First-principles data

r2SCAN+rVV10 gives a metal-ferroelectric-metal stack of (001)-oriented P4mm BaTiO₃ and Pt(001) electrodes at zero bias (21 cation planes thick, ending in BaO, fcc Pt strained to fit the film, abrupt single-domain model, planes counted from the interface that the polarization points away from) (remark: not checked against measurements) a density of states at the Fermi level in cation plane 19 of 0.00013 per eV per cation, a density of states at the Fermi level in cation plane 20 of 0.0068 per eV per cation and a density of states at the Fermi level in cation plane 21 of 0.019 per eV per cation.